Formula  Theory  Remark  Reaction barrier measured from the adsorbed reactant [eV]
CH3C(CH2)O* dissociation to CH2C(CH2)O* + H* at the (10-15) surface of ruthenium  rev-vdW-DF2  this method missed its lab check  0.43